Calculated properties

Compound  Space group  System  Functional  Remark  Base-10 logarithm of the solid solubility of fluorine at 100 °C in atoms per matrix atom  Base-10 logarithm of the solid solubility of fluorine at 400 °C in atoms per matrix atom  Base-10 logarithm of the solid solubility of fluorine at 800 °C in atoms per matrix atom
Re  P63/mmc  bound vacancy–fluorine pair, equilibrium vacancies, 1 bar F2, compound formation excluded  r2SCAN  not checked against measurements  -24.0  -15.1  -10.9
Ti2CN  I41/amd  F interstitial (F(i)), F pushes one N aside and takes its lattice position, HF/H2 atmosphere at 1 bar of each gas, barring compound formation  r2SCAN  not checked against measurements; the lowest interstitial has a host atom off its site, which may take a high barrier to reach; in the undisturbed crystal it would dissolve less, bind to vacancies much more strongly and perhaps move faster  -56.2  -33.1  -22.3
Ta4N3  I4/mmm  F interstitial (F(i)), P_HF = P_H2 = 1 bar, solid solution only, compounds not considered  RPBE on rescaled r2SCAN geometries  not checked against measurements  -47.6  -28.5  -19.5
MoN  Pnma  F interstitial (F(i)), F2 partial pressure of 1 bar, provided no compound precipitates  r2SCAN  not checked against measurements; the defect's cell may have distorted, which slightly raises its energy  -25.3  -16.3  -12.0
MoC  P-6m2  F interstitial (F(i)), F2 partial pressure of 1 bar, provided no compound precipitates  PBEsol on rescaled r2SCAN geometries  not checked against measurements  -35.6  -21.6  -15.0